DFT results

Task: estimate the HSE06 result for orthorhombic In2BrCl (space group No. 26).
Answer: assured hole density-of-states effective mass (HSE06) 0.80 m_e